* Sn3SeS3 (P21/m, #11): r2SCAN+rVV10 solar absorptance at zero transmittance 66 %, daylight transmission at 10 nm thickness 42 %, width of the hyperbolic region 0.00 eV, ⟨ε2^inter⟩ (800–2500 nm) 2.3